First-principles data

thiophene adsorbed on α-quartz SiO2(0001) with 9.7 geminal silanols per nm², coverage 0.70 per nm², intact by r2SCAN+rVV10 -> slab deformation energy 0.02 eV, molecular deformation energy on adsorption 0.00 eV, interaction energy between the distorted adsorbate and distorted surface -0.40 eV, non-local van der Waals contribution to the adsorption energy -0.23 eV
atomic N adsorbed on chlorinated monoclinic HfO2(-111), with 2.3 terminal Cl and 6.9 bridging Cl per nm², coverage 0.76 per nm² by r2SCAN+rVV10 (remark: at best metastable, as a reacted form is lower in r2SCAN+rVV10) -> slab deformation energy 0.75 eV, interaction energy between the distorted adsorbate and distorted surface -1.59 eV, non-local van der Waals contribution to the adsorption energy -0.11 eV, ZPE change on adsorption 0.08 eV, harmonic wavenumber of the highest-frequency adsorbate mode 704 cm-1
phenol adsorbed on Si(100)-(2×1), with one Cl on each dimer atom, coverage 0.85 per nm², intact by r2SCAN+rVV10 -> slab deformation energy 0.00 eV, molecular deformation energy on adsorption 0.00 eV, interaction energy between the distorted adsorbate and distorted surface -0.35 eV, non-local van der Waals contribution to the adsorption energy -0.23 eV
RuCpEt(CO)2 adsorbed on hydroxylated α-Al2O3(0001), with 15.3 bridging OH per nm², coverage 0.73 per nm², intact by r2SCAN+rVV10 -> slab deformation energy 0.05 eV, molecular deformation energy on adsorption 0.02 eV, interaction energy between the distorted adsorbate and distorted surface -0.92 eV, non-local van der Waals contribution to the adsorption energy -0.48 eV